Q: What does DFT (r2SCAN) give for amorphous W52Ta26Si15P7 (remark: a learned potential made the glass; this method failed its lab check)?
A: The total thermal conductivity (600 K) is 9.01 W/(m K).

Task: estimate the DFT (r2SCAN) result for amorphous Ni54Ta40P6 (remark: a learned potential made the glass; some cells are partly ordered; this method failed its lab check).
Answer: total thermal conductivity (100 K) 1.86 W/(m K), total thermal conductivity (150 K) 2.64 W/(m K), total thermal conductivity (200 K) 3.39 W/(m K), total thermal conductivity (250 K) 4.12 W/(m K), total thermal conductivity (400 K) 6.31 W/(m K) and total thermal conductivity (500 K) 7.78 W/(m K)